First-principles data

We ran HSE06 on r2SCAN geometries on an In atom (bonded to 5 O; 3.80 Å from the defect) at interstitial H (charge -1; as H on metal; nearest metals In at 1.8 Å, In at 1.9 Å, Zn at 2.8 Å, Zn at 3.0 Å and Zn at 3.3 Å) in low-density a-InGaZnO4 (ρ = 5.24 g/cm³) (remark: such values missed their lab check, which had only other elements; a learned potential made the glass; usually not the lowest form at this charge; includes a lasting rearrangement of the glass; the sign means little, as η is near 1) and found that its indium-115 quadrupolar coupling C_Q is -261 MHz.